Simulation summary

DFT (r2SCAN) predicts that lanthanum indium sulfide (LaInS2) (R-3m) (at 1 gigapascals) has a volume per atom of 28 Å3/atom.
MACE-MPA-0 (machine-learned potential) gives Al6NPAs4 (Pm) (remark: without LO-TO splitting) an ω_max(Γ) of 591 cm⁻¹.
rigid-ion Morse (force field) gives barium calcium titanium oxide (BaCaTi2O6) (Pmm2) (-2.4% (100) biaxial strain) (remark: doubtful) a volume per atom of 12 Å3/atom.
hybrid DFT (HSE06) predicts that SnGeSi8 (Imm2) (+2% uniaxial strain along [001], other dimensions held) has a theoretical VBM–CBM gap of 0.8 eV.
DFT (r2SCAN) predicts that spinel CoFe2O4 (Fd-3m) has a volume per atom of 11 Å3/atom.
AM05 gives V (Im-3m) a D(E) averaged from about 0.2 eV below to about 0.2 eV above EF of 1.743 states/eV per atom and an average band velocity magnitude at EF of 4.060 10⁵ m/s.
hybrid DFT (HSE06) gives Cu2SnS2Te (Imm2) a formation enthalpy of -0.4 eV per atom.
DFT (r2SCAN) predicts that magnesium cadmium zinc telluride (MgCdZn4Te6) (P3m1) has a bulk modulus B0 of 45 GPa.